crystal & symmetry & functional & volume [Å³/atom] \\
\hline
Rb7Na4CaCe4F24 & No. 1 & r2SCAN+U & 18.4 \\